First-principles data

According to r2SCAN+rVV10, the etch step CH2F2(g) → CH2F (on 1 O) + F (on 2 In) (CH2F2 breaking its C-F bond) on pristine bixbyite In2O3(111) (A_cell = 1.78 nm²) has a fluorine–carbon separation in the transition state for the bond that breaks of 2.11 Å and a lower limit on the imaginary-mode frequency νi at the saddle point of 425 cm⁻¹. According to RPBE on r2SCAN geometries, a Cr-for-Al substitution in PtAl2 (Fm-3m) (remark: not checked against measurements) has a Cr impurity formation energy, referenced to bulk Cr and bulk Al of 1.63 eV. At the ωB97M-V//r2SCAN+rVV10 level, the reaction Hf* + F* + Hhfac(g) → Hf(hfac)* + HF(g) at a top Hf atom (originally bonded to 6 F; already out on the surface, 6.3 Å from its lattice site) on surface-fluorinated monoclinic HfO2(-111) (F coverage: 18.3 atoms/nm²) (1.31 nm² supercell with the surface rebuilt) (remark: not checked against measurements; the surface has many rebuilt forms, and lower ones may exist; the surface is metastable, as it has a lower form) shows a ΔE_uptake of the ligand of -0.53 eV. According to LAK on r2SCAN geometries, ZnTe (F-43m) with I replacing 1.56% of the Te atoms (2.8×10²⁰ cm⁻³) (non-SOC calculation, ordered array of charge-neutral dopants, undoped r2SCAN+rVV10 cell parameters) (remark: the same calculation in HSE06 missed its lab check) has a calculated host band gap change from the same number of free electrons alone (jellium countercharge, no dopant atoms) of -0.003 eV. According to ωB97M-V//r2SCAN+rVV10, B2H6 adsorbed on aminated monoclinic HfO2(001), with 3.8 bridging NH2 and 3.8 bridging OH per nm² (coverage 0.95 per nm², intact) (remark: not checked against measurements; the surface is metastable, as it has a lower form) has an adsorption energy (negative if bound) of -0.45 eV. At the r²SCAN level, the recoil ejection of GeO from the surface of (100) germanium substrate, originally bare with buckled dimers in a p(2×2) pattern, that has taken up 0.8 × 10¹⁴ O atoms cm⁻² (kick along the outward normal to the group GeO as a whole with ligands that it shared with its neighbours, which has 2 Ge-Ge and 1 O-Ge bonds to the surface and whose Ge lies 0.07 Å below the highest atom, 1.28 nm² cell at 0 K) (remark: this method missed its lab check on differences between elements' cohesive energies) shows an energy to remove a neutral GeO fragment to infinity without any relaxation of 4.45 eV. According to RPBE//rev-vdW-DF2, MoF5(ads) → MoF4(ads) + F(ads) on MoSi2(112) (tetragonal, Si termination, I precoverage 5.6 nm⁻²) (slab cell with a surface area of 1.24 nm²) (remark: the surface itself rearranges; the layer rearranges into a higher form than its reference, and a lower one may exist; the search may have missed a lower arrangement of the layer; further bonds break past the saddle) has an Ea,app (from the gas-phase reactant) of 1.88 eV. At the optB88-vdW//rev-vdW-DF2 level, the bond-breaking step that turns adsorbed CCH2NH2 into adsorbed CCHNH2 plus hydrogen adatom on Co/Si-terminated CoSi2(110) (remark: not checked against measurements) shows a surface reaction energy ΔE, each adsorbate in its own cell of 0.11 eV. According to r2SCAN+rVV10, a shorted capacitor of wurtzite Al0.67Sc0.33N (0001) between Ti-ended TiN(111) electrodes (8 cation planes thick, ordered alloy with zigzag chains of the rarer cation, rock-salt TiN strained to fit the film, abrupt single-domain model, polarized from bottom to top, with one added H atom in the layer of cation plane 3 from the bottom, one per 55 Å², neutral cell, planes counted from the interface that the polarization points away from) (remark: not checked against measurements; the electrode is strained by up to 5.6%) has a LDOS at EF (cation plane 7) of 0.0054 per eV per cation and a LDOS at EF (cation plane 8) of 0.018 per eV per cation. At the optB88-vdW//rev-vdW-DF2 level, CH3O adsorbed on the Mo(110) surface precovered with 12.5 × 10^14 CO/cm² (slab cell with a surface area of 1.12 nm²) (remark: the same calculation in rev-vdW-DF2 missed its lab check on clean surfaces) shows a reaction energy to form it from the gases CH4, H2O and H2 of 0.24 eV and a ΔE_ads relative to the clean surface (positive = weaker adsorption) of 0.87 eV. At the RPBE ΔSCF on r2SCAN+rVV10 geometries level, a Cl atom (in Cl3Ta; bonded to Ta, and to Ni of the surface; one of 2 alike) of reacted TaCl5 (split into Cl3Ta (on Ni and Si) and 2 × Cl (on Si)) on bare, unpassivated NiSi(010) (space group No. 62, Pnma setting, b shortest) (0.89 nm⁻² coverage) (remark: not checked against measurements; the thin slab distorts; the surface is metastable, as it has a lower form; other products may be lower) shows a ΔEB(Cl 2p3/2) + Φ(adsorbate-free surface), relative to the average over 5 Cl bonded to Ta in gaseous TaCl5 of -2.06 eV. At the RPBE on rescaled rev-vdW-DF2 geometries level, a single Pd-for-Pt substitution 1.0 Å under the terminating Si plane of PtSi(011) (shortest axis b, longest axis c) (remark: the same calculation in rev-vdW-DF2 missed its lab check on pure metals) shows a Pd_Pt defect formation energy with chemical potentials from solid Pd and solid Pt of 0.30 eV and an energy change on moving the impurity to this site from an equivalent site 4.0 Å below the surface of 0.08 eV.